First-principles data

triclinic NiAlO(AsO4) [P-1, No. 2]
functional: r2SCAN+U
bulk modulus: 134 GPa

ThNi2Ir3 [P6/mmm], (21-31) surface, no spin
functional: r2SCAN
work function: 4.4 eV

(0001) rhombohedral TlYS2 surface [R-3m, No. 166]
functional: r2SCAN+rVV10
semilocal ionisation energy: 4.05 eV
semilocal electron affinity: 2.32 eV

monoclinic Pd5Se2 [C2/c, No. 15]
functional: r2SCAN
remark: with most of the surface rearranged
elongation of the equilibrium shape: 1.06
flatness of the equilibrium shape: 1.11
share of the equilibrium shape on its main form of face: 23 %
mean surface energy of the equilibrium shape: 0.70 J/m²
formation energy of a 5 nm particle: -0.113 eV per atom
sphericity of the equilibrium shape: 0.95